Calculations on Pb3ZrSn2O9 (P4/mmm, tetragonal) with LDA yield a heat of formation of -2.07 eV atom⁻¹.